Computed values

Calculations on a Zn atom (bonded to 4 O; 2.96 Å from the defect) at interstitial H (charge -1; as H on metal; nearest metals Ga at 1.8 Å, In at 1.9 Å, Zn at 3.0 Å, In at 3.4 Å and In at 3.4 Å) in non-crystalline In–Ga–Zn oxide with [In]:[Ga]:[Zn] = 3:1:1 with r²SCAN (remark: not checked against measurements; a learned potential made the glass; usually not the lowest form at this charge; without the cell's charged background, about 0.2 eV higher per unit of positive charge; with the core hole its sign may differ) yield an initial-state contribution to the Zn 1s binding energy shift from the average over Zn atoms in the defect-free film of 0.24 eV and a change in the atom's initial-state Zn 1s binding energy on introducing the defect of 0.10 eV. Calculations on a Zn atom (bonded to 4 O; 2.51 Å from the defect) at an O vacancy holding one H (charge -1; as H on metal; the missing O was bonded to 1 In and 2 Zn; nearest metals Zn at 1.6 Å, Zn at 1.8 Å, In at 1.8 Å, In at 2.8 Å and Zn at 2.8 Å) in non-crystalline In–Ga–Zn oxide with [In]:[Ga]:[Zn] = 1:1:4 with r²SCAN (remark: not checked against measurements; a learned potential made the glass; metals trap two of the electrons, and in HSE06 such forms are almost never as stable as charge +1; without the cell's charged background, about 0.2 eV higher per unit of positive charge; with the core hole its sign may differ) yield an initial-state contribution to the Zn 1s binding energy shift from the average over Zn atoms in the defect-free film of 0.01 eV and a change in the atom's initial-state Zn 1s binding energy on introducing the defect of -0.02 eV. Calculations on a Zn atom (neighbours O at 1.92, 1.95, 2.02 and 2.11 Å; nearest metal Ga at 2.83 Å; 3.29 Å from the defect) at an O vacancy (charge +2; the missing O was bonded to 3 Ga; nearest metals Ga at 1.8 Å, Ga at 1.8 Å, Ga at 2.3 Å, Zn at 3.3 Å and Zn at 3.4 Å) in Ga-Zn-O in the amorphous phase (Ga:Zn at. ratio 1:1) with r²SCAN (remark: not checked against measurements; a learned potential made the glass; includes a lasting rearrangement of the glass; without the cell's charged background, about 0.2 eV higher per unit of positive charge; with the core hole its sign may differ) yield an initial-state contribution to the Zn 1s binding energy shift from the average over Zn atoms in the defect-free film of 0.48 eV and a change in the atom's initial-state Zn 1s binding energy on introducing the defect of 0.48 eV. Calculations on a Zn atom (bonded to 4 O; 3.99 Å from the defect) at an O vacancy with one H 2.2 Å away (charge -1; as H on metal; the missing O was bonded to 2 In and 2 Ga; the metals nearest to the vacant site are In at 1.5 Å, Zn at 1.7 Å, In at 2.3 Å, Ga at 2.8 Å and Ga at 3.7 Å) in amorphous In-Ga-Zn oxide (In:Ga:Zn = 4:2:3) with r²SCAN (remark: not checked against measurements; a learned potential made the glass; metals trap two of the electrons, and in HSE06 such forms are almost never as stable as charge +1; without the cell's charged background, about 0.2 eV higher per unit of positive charge; with the core hole its sign may differ) yield an initial-state contribution to the Zn 1s binding energy shift from the average over Zn atoms in the defect-free film of -0.54 eV and a change in the atom's initial-state Zn 1s binding energy on introducing the defect of -0.01 eV. With r²SCAN, we obtain for a Zn atom (bonded to 4 O; 3.74 Å from the defect) at an O vacancy (charge 0; the missing O was bonded to 2 Ga and 1 Zn; nearest metals Zn at 1.6 Å, Ga at 1.7 Å, Ga at 1.7 Å, Ga at 3.2 Å and Ga at 3.7 Å) in Ga-Zn-O in the amorphous phase (Ga:Zn at. ratio 5:1) (remark: not checked against measurements; a learned potential made the glass; with the core hole its sign may differ) an initial-state contribution to the Zn 1s binding energy shift from the average over Zn atoms in the defect-free film of -0.17 eV and a change in the atom's initial-state Zn 1s binding energy on introducing the defect of 0.07 eV. Calculations on a Zn atom (bonded to 4 O; 2.48 Å from the defect) at interstitial H (charge +1; as a hydroxyl; nearest metals Zn at 2.5 Å, Zn at 2.5 Å, Zn at 2.7 Å, Zn at 2.7 Å and In at 2.8 Å) in In-Zn-O in the amorphous phase (In:Zn at. ratio 1:2) with r²SCAN (remark: not checked against measurements; a learned potential made the glass; without the cell's charged background, about 0.2 eV higher per unit of positive charge; with the core hole its sign may differ) yield an initial-state contribution to the Zn 1s binding energy shift from the average over Zn atoms in the defect-free film of 0.10 eV and a change in the atom's initial-state Zn 1s binding energy on introducing the defect of -0.09 eV. With r²SCAN, we obtain for a Zn atom (neighbours O at 1.92, 1.95 and 2.08 Å; H at 1.62 Å; nearest metal In at 2.83 Å; 1.62 Å from the defect) at an O vacancy holding one H (charge -1; as H on metal; the missing O was bonded to 3 In and 1 Zn; nearest metals In at 1.8 Å, In at 2.2 Å, Zn at 2.2 Å, In at 2.3 Å and Zn at 3.7 Å) in non-crystalline In–Ga–Zn oxide with [In]:[Ga]:[Zn] = 2:1:2 (remark: not checked against measurements; a learned potential made the glass; it may ionize in a larger cell; metals trap two of the electrons, and in HSE06 such forms are almost never as stable as charge +1; without the cell's charged background, about 0.2 eV higher per unit of positive charge; with the core hole its sign may differ) an initial-state contribution to the Zn 1s binding energy shift from the average over Zn atoms in the defect-free film of 0.70 eV and a change in the atom's initial-state Zn 1s binding energy on introducing the defect of 0.53 eV. With r²SCAN, we obtain for a Zn atom (bonded to 4 O; 2.99 Å from the defect) at an O vacancy holding two H (charge 0; as two H on metals; the missing O was bonded to 2 In and 2 Zn; nearest metals In at 2.1 Å, Zn at 2.3 Å, In at 2.4 Å, Zn at 2.6 Å and Zn at 3.7 Å) in non-crystalline In–Ga–Zn oxide with [In]:[Ga]:[Zn] = 5:1:3 (remark: not checked against measurements; a learned potential made the glass; with the core hole its sign may differ) an initial-state contribution to the Zn 1s binding energy shift from the average over Zn atoms in the defect-free film of 0.05 eV and a change in the atom's initial-state Zn 1s binding energy on introducing the defect of -0.14 eV. Calculations on a Zn atom (with a share of the trapped electrons; neighbours O at 1.98, 2.06 and 2.07 Å; nearest metal Zn at 2.45 Å; 1.9 Å from the defect) at an O vacancy (charge 0; the missing O was bonded to 1 In and 3 Zn; nearest metals Zn at 1.8 Å, Zn at 1.9 Å, In at 2.2 Å, Zn at 2.8 Å and Zn at 3.4 Å) in In-Zn-O in the amorphous phase (In:Zn at. ratio 1:3) with r²SCAN (remark: not checked against measurements; a learned potential made the glass; with the core hole its sign may differ) yield an initial-state contribution to the Zn 1s binding energy shift from the average over Zn atoms in the defect-free film of 1.00 eV and a change in the atom's initial-state Zn 1s binding energy on introducing the defect of 0.48 eV. Calculations on a Zn atom (bonded to 3 O; to 4 O without the defect; 3.42 Å from the defect) at an O vacancy with one H 3.6 Å away (charge -1; as H on metal; the missing O was bonded to 1 In and 3 Zn; the metals nearest to the vacant site are In at 2.0 Å, Zn at 2.1 Å, In at 2.4 Å, In at 2.6 Å and Zn at 3.1 Å) in In-Zn-O in the amorphous phase (In:Zn at. ratio 1:1) with r²SCAN (remark: not checked against measurements; a learned potential made the glass; it may ionize in a larger cell; metals trap two of the electrons, and in HSE06 such forms are almost never as stable as charge +1; without the cell's charged background, about 0.2 eV higher per unit of positive charge; with the core hole its sign may differ) yield an initial-state contribution to the Zn 1s binding energy shift from the average over Zn atoms in the defect-free film of 0.81 eV and a change in the atom's initial-state Zn 1s binding energy on introducing the defect of 0.50 eV. With r²SCAN, we obtain for a Zn atom (bonded to 4 O; to 5 O without the defect; 3.71 Å from the defect) at an O vacancy holding one H (charge +1; as H on metal; the missing O was bonded to 4 In; nearest metals In at 2.1 Å, In at 2.2 Å, In at 2.4 Å, In at 2.8 Å and Zn at 3.7 Å) in In-Zn-O in the amorphous phase (In:Zn at. ratio 2:1) (remark: not checked against measurements; a learned potential made the glass; the structure isn't a minimum in HSE06; without the cell's charged background, about 0.2 eV higher per unit of positive charge; with the core hole its sign may differ) an initial-state contribution to the Zn 1s binding energy shift from the average over Zn atoms in the defect-free film of 0.14 eV and a change in the atom's initial-state Zn 1s binding energy on introducing the defect of 0.14 eV. With r²SCAN, we obtain for a Zn atom (bonded to 4 O; 2.57 Å from the defect) at interstitial H (charge +1; as a hydroxyl; nearest metals Ga at 2.5 Å, Zn at 2.5 Å, Zn at 2.6 Å, In at 2.8 Å and Ga at 3.0 Å) in non-crystalline In–Ga–Zn oxide with [In]:[Ga]:[Zn] = 1:2:1 (remark: not checked against measurements; a learned potential made the glass; without the cell's charged background, about 0.2 eV higher per unit of positive charge; with the core hole its sign may differ) an initial-state contribution to the Zn 1s binding energy shift from the average over Zn atoms in the defect-free film of 0.46 eV and a change in the atom's initial-state Zn 1s binding energy on introducing the defect of 0.12 eV. Calculations on a Zn atom (bonded to 3 O and 1 H; to 4 O without the defect; 1.64 Å from the defect) at an O vacancy holding two H (charge 0; as two H on metals; the missing O was bonded to 4 Zn; nearest metals Zn at 1.6 Å, Zn at 2.1 Å, Zn at 2.1 Å, Zn at 2.7 Å and Zn at 3.5 Å) in amorphous Ga-Zn oxide (Ga:Zn = 1:5) with r²SCAN (remark: not checked against measurements; a learned potential made the glass; includes a lasting rearrangement of the glass; with the core hole its sign may differ) yield an initial-state contribution to the Zn 1s binding energy shift from the average over Zn atoms in the defect-free film of 0.43 eV and a change in the atom's initial-state Zn 1s binding energy on introducing the defect of 0.59 eV. With r²SCAN, we obtain for a Zn atom (bonded to 4 O; 3.47 Å from the defect) at interstitial H (charge -1; as a hydroxyl; nearest metals Ga at 2.5 Å, Zn at 2.7 Å, Ga at 2.8 Å, Zn at 2.9 Å and In at 2.9 Å) in amorphous In-Ga-Zn oxide (In:Ga:Zn = 1:3:6) (remark: not checked against measurements; a learned potential made the glass; metals trap two of the electrons, and in HSE06 such forms are almost never as stable as charge +1; includes a lasting rearrangement of the glass; without the cell's charged background, about 0.2 eV higher per unit of positive charge; with the core hole its sign may differ) an initial-state contribution to the Zn 1s binding energy shift from the average over Zn atoms in the defect-free film of 0.18 eV and a change in the atom's initial-state Zn 1s binding energy on introducing the defect of -0.08 eV. Calculations on a Zn atom (bonded to 4 O; 3.23 Å from the defect) at interstitial H (charge -1; as a hydroxyl; nearest metals Zn at 2.6 Å, Zn at 2.7 Å, Ga at 2.7 Å, In at 2.8 Å and Ga at 2.9 Å) in non-crystalline In–Ga–Zn oxide with [In]:[Ga]:[Zn] = 1:3:2 with r²SCAN (remark: not checked against measurements; a learned potential made the glass; metals trap two of the electrons, and in HSE06 such forms are almost never as stable as charge +1; without the cell's charged background, about 0.2 eV higher per unit of positive charge; with the core hole its sign may differ) yield an initial-state contribution to the Zn 1s binding energy shift from the average over Zn atoms in the defect-free film of -0.25 eV and a change in the atom's initial-state Zn 1s binding energy on introducing the defect of 0.14 eV. With r²SCAN, we obtain for a Zn atom (bonded to 4 O; 3.04 Å from the defect) at an O vacancy holding one H (charge +1; as H on metal; the missing O was bonded to 2 In and 1 Ga; nearest metals In at 2.1 Å, In at 2.3 Å, Ga at 2.7 Å, Zn at 3.0 Å and Ga at 3.2 Å) in non-crystalline In–Ga–Zn oxide with [In]:[Ga]:[Zn] = 2:1:3 (remark: not checked against measurements; a learned potential made the glass; includes a lasting rearrangement of the glass; without the cell's charged background, about 0.2 eV higher per unit of positive charge; with the core hole its sign may differ) an initial-state contribution to the Zn 1s binding energy shift from the average over Zn atoms in the defect-free film of 0.32 eV and a change in the atom's initial-state Zn 1s binding energy on introducing the defect of 0.04 eV. With r²SCAN, we obtain for a Zn atom (bonded to 4 O; 3.48 Å from the defect) at an O vacancy (charge +2; the missing O was bonded to 2 In, 1 Ga and 1 Zn; nearest metals In at 2.1 Å, Ga at 2.4 Å, In at 2.7 Å, Zn at 2.7 Å and In at 3.5 Å) in non-crystalline In–Ga–Zn oxide with [In]:[Ga]:[Zn] = 2:1:1 (remark: not checked against measurements; a learned potential made the glass; without the cell's charged background, about 0.2 eV higher per unit of positive charge; with the core hole its sign may differ) an initial-state contribution to the Zn 1s binding energy shift from the average over Zn atoms in the defect-free film of 0.16 eV and a change in the atom's initial-state Zn 1s binding energy on introducing the defect of -0.08 eV. With r²SCAN, we obtain for a Zn atom (bonded to 3 O and 1 H; to 4 O without the defect; 1.76 Å from the defect) at an O vacancy holding two H (charge +2; as one H on metal and a hydroxyl; the missing O was bonded to 2 In and 2 Zn; nearest metals Zn at 1.9 Å, Zn at 1.9 Å, In at 2.6 Å, In at 2.9 Å and Zn at 3.3 Å) in In-Zn-O in the amorphous phase (In:Zn at. ratio 1:5) (remark: not checked against measurements; a learned potential made the glass; without the cell's charged background, about 0.2 eV higher per unit of positive charge; with the core hole its sign may differ) an initial-state contribution to the Zn 1s binding energy shift from the average over Zn atoms in the defect-free film of 0.48 eV and a change in the atom's initial-state Zn 1s binding energy on introducing the defect of 0.63 eV. Calculations on a Zn atom (with a share of the trapped electrons; neighbours O at 1.94, 2.00 and 2.09 Å; nearest metal Ga at 2.40 Å; 4.02 Å from the defect) at interstitial H (charge -1; as a hydroxyl; nearest metals Zn at 2.2 Å, Zn at 2.4 Å, Zn at 2.5 Å, Zn at 2.6 Å and Zn at 2.7 Å) in amorphous Ga-Zn oxide (Ga:Zn = 1:2) with r²SCAN (remark: not checked against measurements; a learned potential made the glass; metals trap two of the electrons, and in HSE06 such forms are almost never as stable as charge +1; includes a lasting rearrangement of the glass; without the cell's charged background, about 0.2 eV higher per unit of positive charge; with the core hole its sign may differ) yield an initial-state contribution to the Zn 1s binding energy shift from the average over Zn atoms in the defect-free film of 0.18 eV and a change in the atom's initial-state Zn 1s binding energy on introducing the defect of 0.42 eV. With r²SCAN, we obtain for a Zn atom (neighbours O at 1.89, 1.94, 2.02 and 2.08 Å; nearest metal In at 2.90 Å) in non-crystalline In–Ga–Zn oxide with [In]:[Ga]:[Zn] = 5:1:6 (defect-free, quenched sample 6) (remark: not checked against measurements; a learned potential made the glass) an initial-state contribution to the Zn 1s binding energy shift from the average over Zn atoms in the defect-free film of 0.12 eV. With r²SCAN, we obtain for a Zn atom (bonded to 5 O; to 4 O without the defect; 2.54 Å from the defect) at interstitial H (charge +1; as a hydroxyl; nearest metals Ga at 2.4 Å, Zn at 2.5 Å, In at 2.9 Å, Zn at 3.0 Å and Ga at 3.3 Å) in InGaZnO₄ (amorphous, quench rate = 3 K/ps) (remark: not checked against measurements; a learned potential made the glass; without the cell's charged background, about 0.2 eV higher per unit of positive charge; with the core hole its sign may differ) an initial-state contribution to the Zn 1s binding energy shift from the average over Zn atoms in the defect-free film of -0.03 eV and a change in the atom's initial-state Zn 1s binding energy on introducing the defect of -0.06 eV. With r²SCAN, we obtain for a Zn atom (bonded to 4 O; to 5 O without the defect; 3.63 Å from the defect) at interstitial H (charge +1; as a hydroxyl; nearest metals Zn at 2.4 Å, In at 2.6 Å, Zn at 2.8 Å, Ga at 3.2 Å and Ga at 3.4 Å) in non-crystalline In–Ga–Zn oxide with [In]:[Ga]:[Zn] = 3:2:1 (remark: not checked against measurements; a learned potential made the glass; without the cell's charged background, about 0.2 eV higher per unit of positive charge; with the core hole its sign may differ) an initial-state contribution to the Zn 1s binding energy shift from the average over Zn atoms in the defect-free film of -0.35 eV and a change in the atom's initial-state Zn 1s binding energy on introducing the defect of -0.21 eV. Calculations on a Zn atom (bonded to 4 O; 3.94 Å from the defect) at interstitial H (charge -1; as H on metal; nearest metals Ga at 1.6 Å, Zn at 1.8 Å, Ga at 2.8 Å, Ga at 2.9 Å and In at 3.1 Å) in non-crystalline In–Ga–Zn oxide with [In]:[Ga]:[Zn] = 1:4:1 with r²SCAN (remark: not checked against measurements; a learned potential made the glass; usually not the lowest form at this charge; includes a lasting rearrangement of the glass; without the cell's charged background, about 0.2 eV higher per unit of positive charge; with the core hole its sign may differ) yield an initial-state contribution to the Zn 1s binding energy shift from the average over Zn atoms in the defect-free film of -0.14 eV and a change in the atom's initial-state Zn 1s binding energy on introducing the defect of -0.13 eV. Calculations on a Zn atom (bonded to 5 O; 3.95 Å from the defect) at interstitial H (charge -1; as a hydroxyl; nearest metals Zn at 2.5 Å, Zn at 2.7 Å, In at 2.8 Å, In at 2.8 Å and In at 2.9 Å) in amorphous In-Zn oxide (In:Zn = 5:1) with r²SCAN (remark: not checked against measurements; a learned potential made the glass; it may ionize in a larger cell; metals trap two of the electrons, and in HSE06 such forms are almost never as stable as charge +1; without the cell's charged background, about 0.2 eV higher per unit of positive charge; with the core hole its sign may differ) yield an initial-state contribution to the Zn 1s binding energy shift from the average over Zn atoms in the defect-free film of 0.34 eV and a change in the atom's initial-state Zn 1s binding energy on introducing the defect of 0.23 eV.